We ran PET-OMAD-S (machine-learned potential) on YAu3As2 (C2/m, #12) and found that its bulk modulus is 92 GPa.

When ordered Mg2Hf0.5Ti0.5O4 (P-1, #2) is calculated with MACE-MPA-0 (machine-learned potential), the bulk modulus is 133 GPa.

We ran DFT (PBEsol) on In2Sc3AlN6 (Pm, #6) and found that its bulk modulus is 205 GPa.

We ran MACE-MPA-0 (machine-learned potential) on Tl2O6BrCl (R3m) and found that its bulk modulus is 18 GPa.

When YPtP (P-6m2, #187) is calculated with DFT (r2SCAN), the bulk modulus is 139 GPa.

We ran MACE-MPA-0 (machine-learned potential) on Ti7GaN2 (Fm-3m, #225) and found that its bulk modulus is 146 GPa.

We ran PET-OMat-S (machine-learned potential) on CrCu5As (P4/mmm) (remark: not the ground state; doubtful: it relaxed to a cell whose proportions differ from the given one's by over 8%) and found that its bulk modulus is 105 GPa.

When PbSn2MgS4 (P2/m) is calculated with PET-OMAD-S (machine-learned potential), the bulk modulus is 62 GPa.

When AsSeF (P6_3mc, #186) is calculated with WC, the bulk modulus is 34 GPa.

When CoSn (Pm-3m, #221) is calculated with DFT (LDA), the bulk modulus is 140 GPa.

When Ta3Pd2 (I4/mmm, #139) is calculated with PET-OMAD-S (machine-learned potential), the bulk modulus is 199 GPa.

When CoCu (Amm2, #38) is calculated with MEAM (force field), the bulk modulus is 178 GPa.

We ran rev-vdW-DF2 on WHfS4 (P-6m2, #187) (at the lattice parameters of WMoS4) and found that its bulk modulus is 73 GPa.

We ran DFT (PBEsol) on ScRu2BP (Cmcm, #63) and found that its bulk modulus is 206 GPa.

When Mo3InC2 (P6_3/mmc, #194) is calculated with hybrid DFT (HSE06), the bulk modulus is 219 GPa.

We ran PET-OMAD-S (machine-learned potential) on InB3N4 (R3m, #160) and found that its bulk modulus is 255 GPa.